* AlCuCoHf in Pmm2, at the lattice parameters of TiCoCuAl: GGA-PBEsol average nearest-neighbour interatomic distance 2.373 Å, mean distance d_avg of the 12 nearest atoms from the Hf site 2.672 Å
* Cu2GaBTe4 in I-4, +1% uniaxial strain along [100]: r2SCAN meta-GGA (remark: without LO-TO splitting) top zone-centre optical mode 480 1/cm
* Al4NbZr in P6/mmm: GGA-PBEsol (remark: doubtful: the cell and its end members may not have kept one structure) energy relative to the composition-weighted average of NbAl2 and ZrAl2 in their P6/mmm forms 37.93 meV atom⁻¹
* Hg3Zn5S5Se3 in P3m1, +1.2% biaxial strain in the (0001) plane: r2SCAN meta-GGA volume 23.4 Å³/atom
* Zn4Cd2MgO7 in Cm: PBE0 calculated VBM–CBM gap 2.93 eV
* ordered Sc0.75Al0.25N in Cmmm, biaxial ε∥ = -1%, (001) plane: r2SCAN meta-GGA strain energy Es 3.667 meV atom⁻¹, average in-plane stress (tensile positive) -5.193 GPa
* HfCo2Si2 in I4/mmm: vdW-DF3-opt2 density of electronic states g(E) within roughly 0.2 eV on either side of the Fermi level 0.537 states/eV per atom
* LiClF in I4/mmm: HSE06 hybrid DFT formation energy from the elements -1.84 eV per atom